Computed values

We ran r²SCANh on Zn8ZrTi7N16 (No. 1) and found that its calculated SOC-corrected band gap is 3.42 eV, its crystal density is 5.03 g cm⁻³ and its E_hull (compound itself excluded from the hull) is 11 meV per atom. We ran r²SCANh on Ca24ZrTi3O32 (No. 221) and found that its calculated SOC-corrected band gap is 4.99 eV, its crystal density is 3.38 g cm⁻³ and its E_hull (compound itself excluded from the hull) is 14 meV per atom. We ran HSEsol on Rb24SrCd7I40 (I-4m2) and found that its calculated SOC-corrected band gap is 3.41 eV, its crystal density is 4.20 g cm⁻³ and its E_hull (compound itself excluded from the hull) is 30 meV per atom. We ran HSEsol on Bi12Sc11InO48 (No. 5) and found that its calculated SOC-corrected band gap is 2.83 eV, its crystal density is 7.32 g cm⁻³ and its E_hull (compound itself excluded from the hull) is 34 meV per atom. When Zn8Si8Sb3As12P (No. 5) is calculated with r²SCANh, the calculated SOC-corrected band gap is 1.51 eV, the crystal density is 4.77 g cm⁻³ and the E_hull (compound itself excluded from the hull) is 31 meV per atom. When TlAg7Ga8O16 (No. 12) is calculated with r²SCANh, the calculated SOC-corrected band gap is 1.94 eV, the crystal density is 7.60 g cm⁻³ and the E_hull (compound itself excluded from the hull) is 28 meV per atom. We ran r²SCANh on PrY7Ta24N48 (No. 8) (remark: 4f levels left out) and found that its calculated SOC-corrected band gap is 1.37 eV. We ran r²SCANh on Cu16CdZn7Si8S32 (No. 8) and found that its calculated SOC-corrected band gap is 2.49 eV, its crystal density is 4.06 g cm⁻³ and its E_hull (compound itself excluded from the hull) is 4 meV per atom.